Simulation summary

Crystal	Space group	System	experimental value	Theory	Remark	Result
GaInY	P3m1	-	-	AM05	-	volume per atom 21.9 Å³ per atom
BaGaNbO5	C2/c	-	-	r²SCAN	-	E_form -2.81 eV atom⁻¹
Al2VZr	I4/mmm	lattice parameters set to TiVAl2 values	-	PBEsol	-	density of states within about 0.2 eV of the Fermi energy 0.605 states/eV per atom; mean Fermi speed 3.939 10⁵ m/s; Drude ħω_p (rms average over x, y and z) 4.765 eV; basal-plane Drude plasma energy ħω_p 4.638 eV; Drude plasma frequency for light polarized along c 5.009 eV; ρ0λ averaged over transport directions 10.42 10⁻¹⁶ Ω m²
CaCrF6	R-3	-	-	HSE06	-	total magnetic moment per atom 0.25 Bohr magnetons per atom
PdPtAuCu2	Cm	-	-	r²SCAN	-	volume per atom 14.3 Å³ per atom
HfS2Se4V2	P3m1	-	-	r²SCAN	-	density of states within about 0.2 eV of the Fermi energy 0.394 states/eV per atom; near-EF spin polarization 80.87 %; maximum site-projected spin moment 1.349 μB
Sr2LaRu3O9	P-3m1	-	-	r²SCAN+rVV10	-	total magnetic moment per atom 0.34 Bohr magnetons per atom
FeO3Ru	Amm2	-	-	mBEEF	not the ground state; doubtful	volume per atom 12.1 Å³ per atom
ordered Cd0.25Zn0.75S	Amm2	ε_biax = -1.6% in the (001) plane	-	PBEsol	-	volume per atom 20.3 Å³ per atom
Pt3SSeTe4	R3	-	-	r²SCAN+D3(BJ)	-	density of states within about 0.4 eV of the Fermi energy 0.317 states/eV per atom; largest normal-mode wavenumber at the simulation cell's Brillouin-zone center 250.7 cm^-1; mixing energy relative to Pt3SSe5 and Pt3STe5 in the R3 structure 8.303 meV/atom
Sr2Zn2In2Al3Ga	C2	on the lattice of Sr2Zn2In2Cd3Ga	-	rev-vdW-DF2	-	density of states within about 0.2 eV of the Fermi energy 0.353 states/eV per atom
In3GaAsSb3	R3m	-	-	HSE06	-	volume per atom 31.9 Å³ per atom
AuHf2Nb	P4/mmm	-	-	MS1	-	volume per atom 19.0 Å³ per atom
B2Co2Lu	Fddd	-	-	PBEsol	-	density of states within about 0.2 eV of the Fermi energy 0.438 states/eV per atom; shear modulus (VRH average) 56.37 GPa; modulus of elasticity (Hill average) 154.2 GPa; Poisson's ratio (Voigt–Reuss–Hill average) 0.368; longitudinal sound speed in the polycrystalline material 5.412 km s⁻¹; aggregate shear-wave velocity VS 2.475 km s⁻¹
Al2CaZn2	P4/nmm	-	-	PET-OMat-S (machine-learned potential)	-	volume per atom 19.7 Å³ per atom
As3Ga2In4P3	P3m1	at a pressure of 2 GPa	-	HSE06	-	calculated direct band gap 0.909 eV
CNVW	Amm2	lattice parameters set to NbWCN values	-	PBEsol	-	calculated energy band gap 0.00 eV
FePd2Cu	P4/mmm	-	-	PBEsol	-	density of states within about 0.2 eV of the Fermi energy 0.674 states/eV per atom; mean Fermi speed 4.460 10⁵ m/s; near-EF spin polarization -50.86 %; maximum site-projected spin moment 3.007 μB
CuSr	R-3m	-	-	MS1	doubtful: it includes the strain energy of another functional's geometry	E_form -0.08 eV atom⁻¹
Br6I3Li2Na	C2/m	-	-	PBEsol	-	E_form -0.97 eV atom⁻¹
NiSiZr4	I422	-	-	r²SCAN	-	volume per atom 18.9 Å³ per atom
Ca2HfN4Nb	P2/m	-	-	HSE06	-	E_form -1.41 eV atom⁻¹
CdMgSSe2Zn	C2	-	-	r²SCAN	-	E_form -1.05 eV atom⁻¹
Nb2Ru3Sc	P4/mmm	lattice parameters set to YNb2Ru3 values	-	rev-vdW-DF2	-	calculated energy band gap 0.00 eV
Ge2Hf2NiPt	R3m	-	-	r²SCAN	-	electron effective mass 0.76 m₀
Co2Ge2La	I4/mmm	-	-	PBEsol	-	volume per atom 16.5 Å³ per atom
AuIn2LuO6	P-1	-	-	SCAN+rVV10	-	E_form -1.98 eV atom⁻¹
BiSe4Tl2Y	P2/m	-	-	SevenNet-0 (machine-learned potential)	-	Debye temperature ΘD from the average sound velocity 152.9 K
Mo3SSe3Te2	Cm	-	-	LDA	-	calculated energy band gap 0.67 eV
BaO6PtS	P312	-	-	MS1	-	hole eff. mass (directional harmonic avg.) 3.153 m₀
3R-tungsten disulphide	R3m	sheared by +3.6% between the [11-20] and [1-100] axes	unstrained WS2 (3R, R3m): optical gap 2.07 eV	HSEsol	-	calculated energy band gap 1.64 eV
Cu2LaLuO2Se2	P4mm	ε_biax = -2% in the (100) plane	-	r²SCANh	-	calculated direct band gap 2.148 eV